First-principles data

Task: estimate the PBEsol on rescaled r²SCAN geometries result for a free-standing 1.27 nm diameter [111] nanowire of Al (space group Fm-3m) (55 atoms per unit cell, T = 300 K, transport along the wire axis) (remark: not checked against measurements).
Answer: ballistic Landauer conductance 10.6 G₀, ballistic conductance per unit area 0.639 ×10¹⁵ S/m², per-area ballistic conductance ratio (G/A)/(G/A)_bulk 0.433 and σ/σ_bulk in the constant relaxation time approximation with τ = τ_bulk 0.292

Q: What does ωB97M-V/SMD//B3LYP-D4 give for SiF3-OSiH3 in an aqueous medium (reactant, before attack at the bond written as a dash)?
A: The WBI(Si–O_leaving) is 0.81, the partial charge on the central Si from IAO population analysis is 2.16 e, the partial charge on the leaving oxygen from intrinsic atomic orbital analysis is -1.02 e, the orbital energy of the HOMO is -11.712 eV and the energy of the lowest unoccupied molecular orbital (which may be diffuse) is 0.612 eV.

Q: What does r²SCAN+rVV10 give for Co lattice-matched in-plane to an Re(0001) substrate (3-ML overlayer)?
A: The work function, φ is 4.38 eV, the nearest-neighbour distance between first-layer atoms and substrate Re atoms is 2.62 angstrom, the net Bader charge per atom of the first layer is 0.01 e, the absolute value of the Hirshfeld-projected spin moment per atom, top layer is 2.05 μB and the d-band center (ε_d) of the topmost layer relative to E_F is -1.92 eV.

Q: What does DFT (PBEsol) give for the (311) twin boundary in rutile TiO2 (remark: not checked against measurements; may depend on the cell's size; the cut leaves faces that lie above the crystal's plain ones)?
A: The interfacial work of separation is 1.72 J m⁻².

Task: estimate the r2SCAN meta-GGA result for F on O's site next to a vacancy of O in α-Al2O3 (space group R-3c) (in the lowest form on its migration path) (remark: the pair may not be bound; a rival form or path lies close; not checked against measurements).
Answer: defect relaxation volume in charge state +3 at E_F = E_VBM 6.9 Å³ and charge-state +3 relaxation volume, Fermi level pinned to the conduction band edge 30.7 Å³

Task: estimate the RPBE + a wind-force scattering model result for the jump of one solute Ni atom into a neighboring Au vacancy in Au (space group Fm-3m) (jump distance 2.92 Å, fractional displacement (0, 0.5, 0.5)) (remark: the same calculation in r2SCAN missed its lab check; not relaxed in its magnetic state).
Answer: electron-wind parameter K = ρZ_wind for I ∥ jump vector, counted negative when the wind drives the atom along the electron flow -114 μΩ-cm

Q: What does r²SCAN+rVV10 give for the reaction O-H* + O-Hf(NMe2)3* → (O)2Hf(NMe2)2* + HNMe2 (later ligand exchange; following O-H* + Hf(NMe2)4 → O-Hf(NMe2)3* + HNMe2; the grafted Hf is bonded to one O and two OH of the surface) on hydroxylated hexagonal La2O3(0001), with 10.0 OH per nm² (1.20 nm² cell)?
A: The d(H–N) at the TS (bond formed) is 1.40 angstrom, the R(O-H) in the transition-state geometry, bond broken is 1.15 angstrom, the R(Hf-N) in the transition-state geometry, bond broken is 2.39 angstrom and the lower limit of the transition-state imaginary frequency is 676 cm-1.

Q: What does HSE06-D3(BJ)//r²SCAN+rVV10 give for the reaction N-H* + InMe3 → N-InMe2* + CH4 (first ligand exchange) on (101) surface of α-cristobalite SiO2 at a coverage of 4.9 NH2 nm⁻² (lateral cell size 1.63 nm²) (remark: the surface is metastable, as it has a lower form)?
A: The calculated thin-slab band gap including surface states before the reaction is 6.05 eV, the vacuum-aligned highest occupied eigenvalue of the initial slab is -6.70 eV, the E_LUMO − E_vac of the slab before reaction is -0.64 eV, the calculated band gap E_g of the thin slab with surface states at the transition-state geometry is 4.58 eV, the calculated band gap of the thin slab after the reaction step (surface states included, any gas-phase product removed) is 5.11 eV and the slab HOMO energy vs. vacuum after reaction (any gas-phase product removed) is -6.09 eV.